Simulation summary

## face-centered cubic ruthenium (111) surface, 10.9 Å film
PBEsol results
work function Φ: 5.06 eV
expt.: Ru (hcp, P63/mmc): work function = 4.52 eV (photoelectric)

## CsCl-type MnRh (110) surface, 4.2 Å film
PBEsol results
work function Φ: 4.73 eV

## MoGeSi (110) surface (I4mm), 9.2 Å film
PBEsol results
work function Φ: 4.32 eV

## Li$_{2}$BaGa$_{2}$ (100) surface (I4/mmm), 4.9 Å film
PBEsol results
work function Φ: 2.49 eV